Relaxed structures from a DFT study of the etch step (*O)2SiF2 + HF(g) + NH3(g) → (*O)SiF3 + *OH + NH3(g) (HF breaking the Si-O back bond, with NH3 as the proton's relay; once the site has reacted with 1 HF) on α-cristobalite SiO2(101) with 4.9 NH2 per nm²

They can include metastable forms, forms that only their symmetry keeps from distorting, and reference structures, such as a clean host or a free molecule. Many lattices were held, and may come from another functional. Learned potentials proposed many of the starting structures, and made any amorphous part.

A slab (3 F, 27 H, 8 N, 56 O and 32 Si atoms), relaxed in r2SCAN+rVV10 with the first 40 atoms held:
126
Lattice="12.8567 0 0 -2.0524 12.6918 0 0 0 25" pbc="T T F"
H 7.08 2.814 6
H 3.353 5.987 6
H -0.375 9.16 6
H 8.755 12.333 6
H 1.73 0.184 6.474
H 10.859 3.357 6.474
H 7.132 6.53 6.474
H 3.405 9.703 6.474
O 5.86 1.102 7.332
O 2.133 4.275 7.332
O 11.262 7.448 7.332
O 7.535 10.621 7.332
Si 6.589 2.542 7.355
Si 2.862 5.715 7.355
Si -0.866 8.888 7.355
Si 8.264 12.061 7.355
Si 2.254 0.295 7.843
O 9.267 0.518 7.774
Si 11.383 3.467 7.843
O 5.539 3.691 7.774
Si 7.656 6.64 7.843
O 1.812 6.864 7.774
Si 3.929 9.813 7.843
O 10.941 10.037 7.774
O 0 2.816 7.898
O 9.129 5.989 7.898
O 5.402 9.162 7.898
O 1.675 12.335 7.898
Si 5.232 0.017 8.345
O 2.383 1.84 8.29
Si 1.505 3.19 8.345
O 11.512 5.013 8.29
Si 10.634 6.363 8.345
O 7.785 8.186 8.29
Si 6.907 9.536 8.345
O 4.058 11.358 8.29
O 7.806 2.577 8.414
O 4.078 5.75 8.414
O 0.351 8.923 8.414
O 9.481 12.096 8.414
Si 9.099 1.716 8.846
Si 5.376 4.894 8.843
Si 10.779 11.242 8.848
O 10.405 2.673 8.866
O 6.686 5.84 8.866
Si 1.65 8.066 8.851
O 2.957 9.021 8.873
O -0.771 12.192 8.866
O 5.286 0.64 9.835
O 1.549 3.805 9.838
O 10.685 6.954 9.845
O 6.924 10.162 9.831
O 8.861 1.113 10.318
O 5.136 4.318 10.326
O 1.451 7.491 10.347
O 10.577 10.691 10.353
O 0.105 2.084 11.211
Si 0.922 3.483 11.284
Si 10.108 6.714 11.328
O 5.841 8.246 11.261
Si 6.412 9.771 11.313
Si 4.85 0.373 11.375
O 9.312 5.307 11.393
O 2.277 11.515 11.423
H 4.353 10.686 11.481
O 3.589 1.355 11.724
O -0.098 4.668 11.691
O 9.103 7.915 11.682
Si 9.407 1.264 11.823
Si 5.702 4.366 11.834
Si 2.08 7.605 11.835
O -0.114 10.338 11.817
Si -1.642 10.849 11.832
O 10.886 0.609 11.923
O 7.192 3.734 11.866
O 3.572 6.992 11.866
O 5.241 10.744 11.857
O 9.605 2.837 12.225
Si 12.389 1.039 12.312
Si 8.678 4.161 12.334
O 7.643 9.937 12.347
O -1.619 12.389 12.349
O 6.03 0.685 12.384
O 2.079 3.418 12.412
O 5.841 5.87 12.418
O 11.319 6.708 12.407
Si 5.096 7.304 12.351
O 2.161 9.13 12.35
Si 1.385 10.557 12.403
Si 3.405 2.556 12.792
O 4.681 3.555 12.772
Si -0.223 5.846 12.798
O 1.122 6.744 12.823
Si 8.942 9.08 12.804
O 10.292 9.984 12.846
O 8.454 0.565 12.884
Si 7.045 0.517 13.737
N 12.446 1.756 13.895
H -0.322 2.775 13.897
N 5.25 8.055 13.878
H 5.027 9.045 13.923
N 8.689 4.667 13.994
N 1.272 11.112 14.001
H 8.865 5.661 14.141
H 0.623 11.873 14.167
N 8.712 8.375 14.342
F 4.164 11.916 14.275
H 0.378 1.4 14.429
N 3.13 1.908 14.358
F 6.598 1.953 14.362
N -0.442 5.164 14.36
H 7.815 4.448 14.465
H 2.154 11.317 14.457
H 7.736 8.24 14.59
H 3.924 1.397 14.732
H 10.826 1.859 14.742
H 11.483 5.264 14.745
H 4.848 7.587 14.679
H 9.577 3.02 14.798
H 9.187 1.376 15.133
H 2.859 2.596 15.051
H 0.238 5.431 15.059
H 9.217 8.778 15.118
F 8.032 0.307 15.168
N 9.922 2.134 15.217
H 10.102 2.29 16.205

A slab (3 F, 27 H, 8 N, 56 O and 32 Si atoms), relaxed in r2SCAN+rVV10 with the first 40 atoms held:
126
Lattice="12.8567 0 0 -2.0524 12.6918 0 0 0 25" pbc="T T F"
H 7.08 2.814 6
H 3.353 5.987 6
H -0.375 9.16 6
H 8.755 12.333 6
H 1.73 0.184 6.474
H 10.859 3.357 6.474
H 7.132 6.53 6.474
H 3.405 9.703 6.474
O 5.86 1.102 7.332
O 2.133 4.275 7.332
O 11.262 7.448 7.332
O 7.535 10.621 7.332
Si 6.589 2.542 7.355
Si 2.862 5.715 7.355
Si -0.866 8.888 7.355
Si 8.264 12.061 7.355
Si 2.254 0.295 7.843
O 9.267 0.518 7.774
Si 11.383 3.467 7.843
O 5.539 3.691 7.774
Si 7.656 6.64 7.843
O 1.812 6.864 7.774
Si 3.929 9.813 7.843
O 10.941 10.037 7.774
O 0 2.816 7.898
O 9.129 5.989 7.898
O 5.402 9.162 7.898
O 1.675 12.335 7.898
Si 5.232 0.017 8.345
O 2.383 1.84 8.29
Si 1.505 3.19 8.345
O 11.512 5.013 8.29
Si 10.634 6.363 8.345
O 7.785 8.186 8.29
Si 6.907 9.536 8.345
O 4.058 11.358 8.29
O 7.806 2.577 8.414
O 4.078 5.75 8.414
O 0.351 8.923 8.414
O 9.481 12.096 8.414
Si 9.105 1.718 8.842
O 10.406 2.671 8.867
Si 5.378 4.895 8.851
O 6.681 5.849 8.865
Si 1.649 8.066 8.853
O 2.956 9.02 8.865
Si 10.779 11.24 8.853
O -0.77 12.19 8.863
O 5.305 0.623 9.845
O 1.53 3.854 9.812
O 10.631 6.982 9.836
O 6.977 10.154 9.827
O 8.894 1.085 10.322
O 5.184 4.327 10.348
O 1.437 7.517 10.354
O 10.567 10.699 10.357
H 5.318 11.893 10.799
Si 4.603 0.505 11.296
O 0.055 2.258 11.271
Si 0.869 3.658 11.267
Si 10.015 6.884 11.323
Si 6.317 9.993 11.289
O 5.548 8.578 11.413
O 1.811 11.773 11.388
O 3.562 1.722 11.505
O 9.09 5.565 11.46
O 5.252 11.206 11.475
O -0.126 4.89 11.582
O 9.097 8.181 11.608
Si 9.455 1.443 11.804
Si 5.707 4.513 11.87
Si 1.981 7.724 11.866
Si -1.733 10.952 11.859
O 9.644 3.033 11.962
O 7.178 3.868 12.043
O 3.457 7.082 11.993
O -0.275 10.282 12
O 10.872 0.72 12.069
O -1.623 12.522 12.226
O 5.818 6.07 12.3
O 2.08 9.278 12.293
O 5.75 0.673 12.424
Si 12.413 1.189 12.387
O 2.039 3.647 12.385
Si 8.716 4.293 12.383
O 11.222 6.857 12.398
Si 4.977 7.45 12.423
O 7.478 10.095 12.41
Si 1.248 10.665 12.435
Si 3.364 2.779 12.738
O 4.667 3.742 12.84
Si -0.321 5.978 12.78
Si 8.816 9.25 12.802
O 8.384 0.875 12.87
O 0.981 6.942 12.872
O 10.09 10.252 12.897
Si 6.933 0.603 13.478
N -0.231 1.881 13.925
H -0.161 2.899 13.949
H 8.143 11.979 13.921
N 9.053 4.588 14.027
N 5.186 8.039 14.015
N 1.441 11.303 13.987
H 1.298 12.298 14.134
N 3.155 1.96 14.214
H 4.848 8.978 14.194
N -0.533 5.193 14.27
N 8.519 8.597 14.336
F 4.927 11.921 14.264
H 2.196 1.847 14.53
H 11.367 4.962 14.522
H 8.504 5.285 14.512
H 7.577 8.255 14.499
H 11.94 1.635 14.635
F 6.638 1.682 14.595
H 9.147 3.752 14.602
H 4.896 7.434 14.772
H 9.218 8.034 14.797
H 1.195 10.77 14.806
N 7.96 12.089 14.917
H 3.785 2.162 14.976
H 0.009 5.479 15.07
H 7.056 11.653 15.074
H 9.976 0.821 15.218
F 9.993 1.843 15.364
H 8.65 11.525 15.404

A slab (3 F, 27 H, 8 N, 56 O and 32 Si atoms), relaxed in r2SCAN+rVV10 with the first 40 atoms held:
126
Lattice="12.8567 0 0 -2.0524 12.6918 0 0 0 25" pbc="T T F"
H 7.08 2.814 6
H 3.353 5.987 6
H -0.375 9.16 6
H 8.755 12.333 6
H 1.73 0.184 6.474
H 10.859 3.357 6.474
H 7.132 6.53 6.474
H 3.405 9.703 6.474
O 5.86 1.102 7.332
O 2.133 4.275 7.332
O 11.262 7.448 7.332
O 7.535 10.621 7.332
Si 6.589 2.542 7.355
Si 2.862 5.715 7.355
Si -0.866 8.888 7.355
Si 8.264 12.061 7.355
Si 2.254 0.295 7.843
O 9.267 0.518 7.774
Si 11.383 3.467 7.843
O 5.539 3.691 7.774
Si 7.656 6.64 7.843
O 1.812 6.864 7.774
Si 3.929 9.813 7.843
O 10.941 10.037 7.774
O 0 2.816 7.898
O 9.129 5.989 7.898
O 5.402 9.162 7.898
O 1.675 12.335 7.898
Si 5.232 0.017 8.345
O 2.383 1.84 8.29
Si 1.505 3.19 8.345
O 11.512 5.013 8.29
Si 10.634 6.363 8.345
O 7.785 8.186 8.29
Si 6.907 9.536 8.345
O 4.058 11.358 8.29
O 7.806 2.577 8.414
O 4.078 5.75 8.414
O 0.351 8.923 8.414
O 9.481 12.096 8.414
Si 9.105 1.718 8.843
O 10.405 2.676 8.864
Si 5.378 4.893 8.853
O 6.681 5.847 8.866
Si 1.649 8.066 8.853
O 2.958 9.024 8.876
Si 10.779 11.24 8.852
O -0.768 12.189 8.865
O 5.277 0.646 9.833
O 1.541 3.842 9.817
O 10.644 6.97 9.839
O 6.92 10.156 9.834
O 8.917 1.095 10.319
O 5.177 4.322 10.351
O 1.444 7.511 10.355
O 10.57 10.689 10.353
Si 4.627 0.434 11.291
O 0.1 2.191 11.26
Si 0.896 3.599 11.272
Si 10.045 6.82 11.328
O 5.733 8.321 11.304
Si 6.331 9.832 11.299
O 1.952 11.634 11.334
O 9.151 5.477 11.441
H 4.269 10.682 11.357
O 3.497 1.553 11.568
O -0.11 4.815 11.613
O 9.106 8.095 11.638
O 5.144 10.86 11.723
Si 9.483 1.368 11.804
Si -1.699 10.914 11.847
Si 5.722 4.401 11.873
O 3.504 7.031 11.939
Si 2.02 7.662 11.86
O -0.223 10.265 11.932
O 10.91 0.651 12.037
O 7.211 3.784 11.981
O 9.667 2.949 12.063
O 2.13 9.211 12.326
O -1.585 12.472 12.253
O 5.778 0.613 12.408
Si 12.435 1.135 12.381
O 2.075 3.581 12.382
Si 8.731 4.229 12.383
O 5.804 5.922 12.423
O 11.263 6.806 12.392
Si 5.034 7.341 12.392
O 7.512 10.034 12.385
Si 1.29 10.601 12.415
O 8.427 0.71 12.838
Si 3.361 2.665 12.76
O 4.709 3.563 12.812
Si -0.29 5.923 12.791
Si 8.851 9.2 12.802
O 1.031 6.867 12.863
O 10.144 10.178 12.88
Si 6.965 0.589 13.461
N -0.238 1.843 13.917
H -0.136 2.857 13.936
N 5.212 8.065 13.932
N 8.997 4.599 14.025
H 4.954 9.043 14.008
N 1.406 11.239 13.967
H 7.741 11.823 13.973
H 1.29 12.228 14.162
N 3.144 1.901 14.265
N -0.503 5.169 14.297
H 8.446 5.334 14.447
N 8.55 8.588 14.354
F 4.872 11.981 14.363
F 6.729 1.779 14.475
H 11.398 4.932 14.55
H 7.614 8.231 14.517
H 11.9 1.625 14.604
H 2.18 1.777 14.564
H 9.041 3.791 14.642
H 4.847 7.56 14.729
H 1.796 10.728 14.74
H 9.255 8.052 14.837
N 8.04 11.98 14.933
H 3.74 2.175 15.032
H 8.961 11.558 15.018
H 0.029 5.477 15.095
H 10.013 0.72 15.204
F 9.995 1.741 15.341
H 7.417 11.429 15.515

A slab (3 F, 27 H, 8 N, 56 O and 32 Si atoms), relaxed in r2SCAN+rVV10 with the first 40 atoms held:
126
Lattice="12.8567 0 0 -2.0524 12.6918 0 0 0 25" pbc="T T F"
H 7.08 2.814 6
H 3.353 5.987 6
H -0.375 9.16 6
H 8.755 12.333 6
H 1.73 0.184 6.474
H 10.859 3.357 6.474
H 7.132 6.53 6.474
H 3.405 9.703 6.474
O 5.86 1.102 7.332
O 2.133 4.275 7.332
O 11.262 7.448 7.332
O 7.535 10.621 7.332
Si 6.589 2.542 7.355
Si 2.862 5.715 7.355
Si -0.866 8.888 7.355
Si 8.264 12.061 7.355
Si 2.254 0.295 7.843
O 9.267 0.518 7.774
Si 11.383 3.467 7.843
O 5.539 3.691 7.774
Si 7.656 6.64 7.843
O 1.812 6.864 7.774
Si 3.929 9.813 7.843
O 10.941 10.037 7.774
O 0 2.816 7.898
O 9.129 5.989 7.898
O 5.402 9.162 7.898
O 1.675 12.335 7.898
Si 5.232 0.017 8.345
O 2.383 1.84 8.29
Si 1.505 3.19 8.345
O 11.512 5.013 8.29
Si 10.634 6.363 8.345
O 7.785 8.186 8.29
Si 6.907 9.536 8.345
O 4.058 11.358 8.29
O 7.806 2.577 8.414
O 4.078 5.75 8.414
O 0.351 8.923 8.414
O 9.481 12.096 8.414
Si 9.104 1.722 8.844
Si 1.648 8.066 8.85
Si 10.781 11.241 8.848
O 10.409 2.674 8.867
Si 5.376 4.893 8.853
O 6.685 5.841 8.864
O 2.957 9.015 8.869
O -0.772 12.194 8.867
O 5.263 0.651 9.829
O 1.53 3.822 9.827
O 10.709 6.975 9.829
O 6.924 10.145 9.85
O 8.904 1.15 10.342
O 5.161 4.322 10.348
O 1.42 7.497 10.344
O 10.573 10.686 10.349
Si 4.602 0.416 11.276
O 0.076 2.204 11.313
Si 0.902 3.599 11.291
O 9.215 5.409 11.333
Si 10.072 6.781 11.289
O 5.774 8.233 11.268
Si 6.324 9.759 11.3
O 1.873 11.646 11.32
O 3.491 1.555 11.566
O -0.101 4.818 11.624
O 9.118 8.046 11.564
O 5.113 10.783 11.666
Si 9.462 1.379 11.834
Si 2.004 7.652 11.844
Si 5.71 4.412 11.869
O 3.471 6.986 11.92
Si -1.722 10.882 11.853
O 10.897 0.673 12.039
O 7.201 3.784 11.952
O -0.249 10.243 11.977
O 9.611 2.938 12.231
O 2.129 9.205 12.287
H 4.486 10.395 12.293
O -1.615 12.438 12.286
O 5.761 0.597 12.394
Si 12.43 1.111 12.394
O 2.087 3.588 12.39
Si 8.697 4.276 12.368
O 5.787 5.923 12.425
O 11.239 6.779 12.41
Si 4.99 7.337 12.376
O 7.492 9.895 12.431
Si 1.28 10.583 12.405
Si 3.37 2.663 12.758
O 4.722 3.55 12.814
Si -0.296 5.921 12.802
Si 8.859 9.086 12.777
O 8.433 0.645 12.858
O 1.011 6.88 12.868
O 10.103 10.139 12.86
Si 6.945 0.546 13.439
N 4.895 8.221 13.813
N -0.192 1.777 13.945
N 8.866 4.898 13.947
N 1.416 11.163 13.991
H 7.609 11.846 13.992
H -0.366 2.771 14.085
H 8.583 5.87 14.071
N 8.689 8.253 14.249
H 1.282 12.153 14.172
N 3.162 1.902 14.267
N -0.547 5.163 14.307
H 5.672 8.656 14.299
F 4.809 11.932 14.324
F 6.765 1.737 14.472
H 4.16 8.01 14.471
H 2.197 1.797 14.566
H 11.335 5.071 14.58
H 2.153 10.792 14.573
H 8.478 4.341 14.698
H 9.546 8.017 14.735
H 12.393 1.249 14.761
H 8.926 11.359 14.828
H 7.982 8.57 14.909
N 7.945 11.605 14.922
H 3.759 2.186 15.03
H 0.034 5.418 15.092
H 7.165 10.489 15.42
H 7.872 12.436 15.499
F 6.66 9.645 15.736

A slab (3 F, 27 H, 8 N, 56 O and 32 Si atoms), relaxed in r2SCAN+rVV10 with the first 40 atoms held:
126
Lattice="12.8567 0 0 -2.0524 12.6918 0 0 0 25" pbc="T T F"
H 7.08 2.814 6
H 3.353 5.987 6
H -0.375 9.16 6
H 8.755 12.333 6
H 1.73 0.184 6.474
H 10.859 3.357 6.474
H 7.132 6.53 6.474
H 3.405 9.703 6.474
O 5.86 1.102 7.332
O 2.133 4.275 7.332
O 11.262 7.448 7.332
O 7.535 10.621 7.332
Si 6.589 2.542 7.355
Si 2.862 5.715 7.355
Si -0.866 8.888 7.355
Si 8.264 12.061 7.355
Si 2.254 0.295 7.843
O 9.267 0.518 7.774
Si 11.383 3.467 7.843
O 5.539 3.691 7.774
Si 7.656 6.64 7.843
O 1.812 6.864 7.774
Si 3.929 9.813 7.843
O 10.941 10.037 7.774
O 0 2.816 7.898
O 9.129 5.989 7.898
O 5.402 9.162 7.898
O 1.675 12.335 7.898
Si 5.232 0.017 8.345
O 2.383 1.84 8.29
Si 1.505 3.19 8.345
O 11.512 5.013 8.29
Si 10.634 6.363 8.345
O 7.785 8.186 8.29
Si 6.907 9.536 8.345
O 4.058 11.358 8.29
O 7.806 2.577 8.414
O 4.078 5.75 8.414
O 0.351 8.923 8.414
O 9.481 12.096 8.414
Si 5.377 4.894 8.843
Si 10.779 11.24 8.85
Si 9.103 1.718 8.856
O 10.407 2.673 8.865
O 6.684 5.844 8.867
Si 1.649 8.065 8.852
O 2.956 9.023 8.875
O -0.769 12.19 8.867
O 5.26 0.655 9.831
O 1.548 3.817 9.832
O 10.667 6.98 9.834
O 6.925 10.156 9.831
O 5.155 4.308 10.327
O 1.447 7.489 10.347
O 10.574 10.673 10.346
O 8.896 1.152 10.355
O 0.1 2.126 11.225
Si 4.68 0.372 11.307
Si 0.902 3.532 11.28
Si 10.071 6.748 11.312
O 5.74 8.28 11.258
Si 6.352 9.788 11.294
O 2.069 11.543 11.318
O 9.28 5.335 11.354
H 4.283 10.616 11.375
O 3.505 1.424 11.675
O -0.113 4.731 11.652
O 9.06 7.952 11.66
O 5.16 10.803 11.735
Si 5.713 4.377 11.838
Si 2.044 7.616 11.847
Si -1.69 10.844 11.843
Si 9.452 1.322 11.864
O 7.2 3.745 11.919
O 3.522 6.975 11.917
O -0.188 10.255 11.903
O 10.915 0.664 12.001
O 9.592 2.882 12.292
O 2.169 9.161 12.313
O -1.595 12.395 12.295
O 5.844 0.599 12.388
Si 12.444 1.067 12.353
O 2.071 3.504 12.406
Si 8.686 4.227 12.373
O 5.819 5.889 12.399
O 11.279 6.749 12.39
Si 5.052 7.311 12.364
O 7.547 9.942 12.363
Si 1.327 10.546 12.391
Si 3.371 2.613 12.779
O 4.705 3.532 12.767
Si -0.27 5.878 12.793
O 1.055 6.811 12.846
Si 8.866 9.099 12.802
O 8.454 0.562 12.88
O 10.191 10.037 12.85
Si 6.989 0.467 13.503
N -0.228 1.731 13.92
N 5.237 8.051 13.89
H -0.216 2.748 13.996
N 8.752 4.859 13.964
H 5.038 9.043 13.963
N 1.351 11.141 13.976
H 8.774 5.874 14.057
H 0.825 11.983 14.181
N 3.122 1.955 14.342
N -0.48 5.149 14.325
N 8.636 8.373 14.327
F 4.639 11.838 14.31
H 0.578 1.365 14.416
F 6.728 1.697 14.47
H 2.241 11.165 14.458
H 8.056 4.497 14.607
H 11.413 5.001 14.605
H 7.66 8.273 14.592
H 4.869 7.574 14.702
H 3.965 1.622 14.799
H 2.645 2.575 14.985
H 10.96 1.934 15.126
H 9.755 3.047 15.088
H 0.045 5.538 15.096
H 9.173 8.737 15.101
N 10.112 2.248 15.608
H 9.188 1.053 15.722
F 8.619 0.231 15.795
H 10.382 2.579 16.528

A slab (3 F, 24 H, 7 N, 56 O and 32 Si atoms), relaxed in r2SCAN+rVV10 with the first 40 atoms held:
122
Lattice="12.8567 0 0 -2.0524 12.6918 0 0 0 25" pbc="T T F"
H 7.08 2.814 6
H 3.353 5.987 6
H -0.375 9.16 6
H 8.755 12.333 6
H 1.73 0.184 6.474
H 10.859 3.357 6.474
H 7.132 6.53 6.474
H 3.405 9.703 6.474
O 5.86 1.102 7.332
O 2.133 4.275 7.332
O 11.262 7.448 7.332
O 7.535 10.621 7.332
Si 6.589 2.542 7.355
Si 2.862 5.715 7.355
Si -0.866 8.888 7.355
Si 8.264 12.061 7.355
Si 2.254 0.295 7.843
O 9.267 0.518 7.774
Si 11.383 3.467 7.843
O 5.539 3.691 7.774
Si 7.656 6.64 7.843
O 1.812 6.864 7.774
Si 3.929 9.813 7.843
O 10.941 10.037 7.774
O 0 2.816 7.898
O 9.129 5.989 7.898
O 5.402 9.162 7.898
O 1.675 12.335 7.898
Si 5.232 0.017 8.345
O 2.383 1.84 8.29
Si 1.505 3.19 8.345
O 11.512 5.013 8.29
Si 10.634 6.363 8.345
O 7.785 8.186 8.29
Si 6.907 9.536 8.345
O 4.058 11.358 8.29
O 7.806 2.577 8.414
O 4.078 5.75 8.414
O 0.351 8.923 8.414
O 9.481 12.096 8.414
Si 9.1 1.719 8.847
O 10.408 2.669 8.869
Si 5.376 4.89 8.855
O 6.681 5.846 8.866
Si 1.649 8.065 8.852
O 2.957 9.023 8.875
Si 10.779 11.238 8.85
O -0.772 12.192 8.867
O 5.268 0.646 9.827
O 1.565 3.859 9.809
O 10.664 7.008 9.822
O 6.921 10.169 9.829
O 8.883 1.139 10.346
O 1.452 7.49 10.348
O 10.575 10.664 10.345
O 5.183 4.309 10.351
Si 4.672 0.435 11.315
O 0.27 2.175 11.311
Si 0.995 3.619 11.294
O 9.297 5.363 11.336
Si 10.076 6.782 11.304
O 5.705 8.34 11.285
Si 6.337 9.832 11.292
O 1.945 11.646 11.345
H 4.255 10.565 11.499
O 3.558 1.566 11.625
O -0.058 4.792 11.642
O 9.051 7.981 11.658
O 5.147 10.869 11.716
O 11.049 0.69 11.805
Si 9.578 1.332 11.784
Si 2.04 7.655 11.848
Si -1.677 10.827 11.838
O 7.261 3.796 11.936
Si 5.769 4.403 11.859
O 3.517 7.006 11.936
O -0.206 10.163 11.913
O 9.648 2.874 12.249
H 6.618 0.054 12.307
Si 12.542 1.072 12.334
O 2.171 9.212 12.278
O -1.532 12.38 12.271
O 5.83 0.604 12.43
O 2.198 3.662 12.37
Si 8.764 4.235 12.367
O 5.851 5.935 12.376
O 11.291 6.795 12.369
Si 5.047 7.333 12.376
O 7.539 10.001 12.36
Si 1.295 10.586 12.39
Si 3.441 2.7 12.79
Si -0.264 5.924 12.793
Si 8.852 9.129 12.796
O 8.697 0.482 12.876
O 4.8 3.58 12.854
O 1.049 6.878 12.867
O 10.172 10.069 12.858
N -0.203 1.71 13.908
N 8.963 4.852 13.944
N 5.241 8.043 13.919
N 1.401 11.234 13.944
H 4.958 9.011 14.029
H -0.393 2.698 14.054
H 8.752 5.834 14.101
H 1.408 12.24 14.083
N 3.166 1.97 14.301
N -0.523 5.186 14.306
N 8.589 8.413 14.319
Si 6.821 12.593 14.343
H 2.192 1.849 14.559
H 11.359 5.079 14.57
H 7.609 8.284 14.556
F 5.826 11.417 14.629
F 8.283 12.077 14.626
H 12.314 1.158 14.683
H 8.633 4.296 14.722
H 4.917 7.511 14.716
H 1.012 10.754 14.74
H 3.731 2.246 15.09
H 0.044 5.466 15.092
H 9.105 8.771 15.109
F 8.595 1.019 15.419

A slab (3 F, 24 H, 7 N, 56 O and 32 Si atoms), relaxed in r2SCAN+rVV10 with the first 40 atoms held:
122
Lattice="12.8567 0 0 -2.0524 12.6918 0 0 0 25" pbc="T T F"
H 7.08 2.814 6
H 3.353 5.987 6
H -0.375 9.16 6
H 8.755 12.333 6
H 1.73 0.184 6.474
H 10.859 3.357 6.474
H 7.132 6.53 6.474
H 3.405 9.703 6.474
O 5.86 1.102 7.332
O 2.133 4.275 7.332
O 11.262 7.448 7.332
O 7.535 10.621 7.332
Si 6.589 2.542 7.355
Si 2.862 5.715 7.355
Si -0.866 8.888 7.355
Si 8.264 12.061 7.355
Si 2.254 0.295 7.843
O 9.267 0.518 7.774
Si 11.383 3.467 7.843
O 5.539 3.691 7.774
Si 7.656 6.64 7.843
O 1.812 6.864 7.774
Si 3.929 9.813 7.843
O 10.941 10.037 7.774
O 0 2.816 7.898
O 9.129 5.989 7.898
O 5.402 9.162 7.898
O 1.675 12.335 7.898
Si 5.232 0.017 8.345
O 2.383 1.84 8.29
Si 1.505 3.19 8.345
O 11.512 5.013 8.29
Si 10.634 6.363 8.345
O 7.785 8.186 8.29
Si 6.907 9.536 8.345
O 4.058 11.358 8.29
O 7.806 2.577 8.414
O 4.078 5.75 8.414
O 0.351 8.923 8.414
O 9.481 12.096 8.414
Si 9.101 1.72 8.844
Si 5.375 4.893 8.85
O 10.408 2.668 8.873
O 6.68 5.847 8.865
Si 1.648 8.065 8.851
O 2.956 9.018 8.865
Si 10.779 11.237 8.854
O -0.774 12.192 8.865
O 5.28 0.619 9.844
O 1.553 3.861 9.809
O 10.681 7.031 9.809
O 6.97 10.146 9.834
O 5.173 4.316 10.343
O 1.439 7.493 10.346
O 8.879 1.134 10.35
O 10.559 10.683 10.354
H 5.5 11.977 10.981
Si 4.595 0.452 11.307
O 0.219 2.219 11.324
Si 0.96 3.655 11.29
O 9.208 5.474 11.298
Si 10.051 6.853 11.277
Si 6.322 9.962 11.299
O 1.735 11.737 11.312
O 5.504 8.577 11.406
O 5.279 11.198 11.513
O 3.608 1.706 11.565
O -0.086 4.844 11.611
O 9.063 8.089 11.591
Si 9.553 1.441 11.793
Si 5.746 4.497 11.845
O 10.995 0.745 11.877
Si 1.992 7.694 11.854
Si -1.723 10.866 11.859
O 7.225 3.858 11.957
O 3.461 7.033 11.986
O -0.276 10.17 11.974
O 9.66 3.01 12.138
Si 8.731 4.335 12.336
O 5.854 6.061 12.258
O 2.111 9.253 12.261
O -1.575 12.425 12.268
Si 12.507 1.12 12.362
O 2.15 3.705 12.381
O 11.235 6.821 12.374
Si 4.98 7.415 12.407
O 7.491 10.012 12.412
Si 1.238 10.621 12.382
O 5.71 0.494 12.486
H 4.201 12.38 12.516
Si 3.435 2.788 12.772
Si -0.308 5.955 12.78
Si 8.824 9.16 12.793
O 8.598 0.733 12.906
O 4.759 3.724 12.866
O 0.988 6.925 12.871
O 10.109 10.143 12.89
N -0.209 1.762 13.931
N 8.943 4.93 13.919
N 1.419 11.262 13.934
N 5.195 7.98 14.008
H -0.384 2.757 14.06
H 8.788 5.927 14.06
H 1.36 12.262 14.089
H 4.805 8.89 14.226
N 3.172 2.022 14.263
N -0.567 5.192 14.281
N 8.583 8.357 14.276
Si 8.202 0.771 14.435
H 11.314 5.077 14.539
H 2.21 1.929 14.57
H 7.613 8.267 14.563
H 12.268 1.236 14.707
H 8.521 4.406 14.675
F 7.451 2.096 14.835
H 4.964 7.334 14.752
H 1.17 10.736 14.756
F 5.251 12.237 14.817
H 3.815 2.163 15.026
H -0.005 5.466 15.073
H 9.182 8.578 15.056
F 9.482 0.713 15.354
